DFT results

dissociation step Co(CO)4(ad) → Co(CO)3(ad) + CO(ad) on Al/Co-terminated CoAl(110) precovered with 17.6 × 10¹⁴ Co atoms/cm², 0.91 nm² cell; rev-vdW-DF2; TS Co···C distance (bond cleavage) 2.44 angstrom; TS imaginary mode frequency with a frozen slab (absolute value) 123 1/cm; net Bader charge of the adsorbate at the transition state -1.87 e; zero-point energy correction to the forward activation energy -0.04 eV
reaction CoCp(CO)2* → CoCp(CO)* + CO* on Si-terminated CoSi2(111) precovered with 6.1 I per nm², 1.49 nm² cell; rev-vdW-DF2 (remark: the layer rearranges into a higher form than its reference, and a lower one may exist; the search may have missed a lower arrangement of the layer); TS Co···C distance (bond cleavage) 2.89 angstrom; TS imaginary mode frequency with a frozen slab (absolute value) 77 1/cm; net Bader charge of the adsorbate at the transition state -1.54 e; zero-point energy correction to the forward activation energy -0.02 eV